Computed values

* In (space group Im-3m): DFT-PBEsol density of states within about 0.2 eV of the Fermi level 0.476 states/eV per atom, mean Fermi velocity 14.43 10⁵ m/s
* tantalum phosphide (TaP) (space group #187), (11-20) surface plane, 6.6 Å thick film: DFT-PBEsol density of states within about 0.2 eV of the Fermi level 0.549 states/eV per atom
* NbW6 (space group C2/m), (110) surface, 13.2 Å film: DFT-PBEsol density of states within about 0.2 eV of the Fermi level 0.622 states/eV per atom
* Pt2Mo-type VNi2(001) slab (space group #71), 11.3 Å thick film: DFT-PBE density of states within about 0.2 eV of the Fermi level 1.202 states/eV per atom
* simple cubic germanium(111) slab, 9.2 Å thick film: DFT (r2SCAN) density of states within about 0.2 eV of the Fermi level 0.668 states/eV per atom
* C11b Hf2Cu: DFT-PBEsol density of states within about 0.2 eV of the Fermi level 0.485 states/eV per atom, mean Fermi velocity 4.334 10⁵ m/s
* NiAs-type chromium antimonide(11-20) slab, 8.0 Å thick film: DFT-PBE density of states within about 0.2 eV of the Fermi level 0.558 states/eV per atom, spin polarisation near the Fermi level 60.02 %, largest spin moment on one atom 3.081 μB
* PrNi2B2C(100) slab (space group #139), 3.6 Å thick film: DFT-PBEsol density of states within about 0.2 eV of the Fermi level 1.623 states/eV per atom, spin polarisation near the Fermi level 69.69 %, largest spin moment on one atom 1.928 μB
* hcp Ag (space group P63/mmc), (0001) surface, 14.5 Å film: PBE+SOC density of states within about 0.2 eV of the Fermi level 0.298 states/eV per atom
* Co2NiSi6(100) slab (space group #71), 3.8 Å thick film: DFT-PBE density of states within about 0.2 eV of the Fermi level 0.524 states/eV per atom
* WGeSi(110) slab (space group #107), 4.6 Å thick film: DFT-PBEsol (remark: doubtful) density of states within about 0.2 eV of the Fermi level 0.879 states/eV per atom
* GaAlSb2(010) slab (space group #8), 5.5 Å thick film: WC density of states within about 0.2 eV of the Fermi level 0.265 states/eV per atom